First-principles data

tungsten vanadium oxide (WVO4) (Pmn2_1, orthorhombic) by PBEsol -> DOS within ~0.4 eV of E_F 0.463 states/eV per atom, spin polarisation near the Fermi level 34.45 %, max. atomic spin moment m_s 1.152 μB
In3AsSb2 (Cm, monoclinic) by r²SCAN -> DOS within ~0.4 eV of E_F 0.322 states/eV per atom
BaUTe4 (C2/m), (110) surface, 11.1 Å film by PBEsol+D3(BJ)-ATM -> calculated band gap E_g 0.00 eV
ordered HfSb0.25As0.5P0.25 (11-20) (P-6m2, hexagonal), 3.8 Å thick film by HSE06 -> electron work function 4.56 eV
intermetallic Ni6CoCu2In6 (R-3, rhombohedral) by r²SCAN -> enthalpy of formation -0.06 eV per atom
intermetallic Ti6Ir7Al16 (Fm-3m, cubic), neutral vacancy on the Ir sublattice (site 2 of 2), cell size N_atoms = 29 by r²SCAN -> mean radial shift ⟨Δr⟩ of the defect's first neighbours (negative if inward) -0.008 angstrom, largest atomic shift in the host crystal 0.130 angstrom
BaSiF6 (R-3m), (11-20) surface, 3.6 Å film by HSE06 -> calculated E_g^dir 8.468 eV
gadolinium lanthanum oxide (GdLa2O3), (10-10) film, ≈9-Å-thick layer with the outermost La substituted by Y, indices in the ordered crystal's lattice basis by HSEsol (remark: doubtful: this k-mesh is coarse for a metal) -> electron work function 3.47 eV
intermetallic Pd5Sn (100) (C2/m, monoclinic), 16.5 Å thick film by HSEsol -> calculated band gap E_g 0.00 eV
intermetallic Ba2LaAu (110) (P4mm, tetragonal), 5.5 Å thick film by HSE06 -> calculated band gap E_g 0.00 eV
potassium tetrachloroferrate(III) (P2_1/c, monoclinic), (001)-oriented surface, 9.7 Å thick film by LDA -> max. atomic spin moment m_s 3.853 μB
niobium vanadium silicide (Nb4VSi3) (C2/c, monoclinic) by rev-vdW-DF2 -> DOS within ~0.4 eV of E_F 0.616 states/eV per atom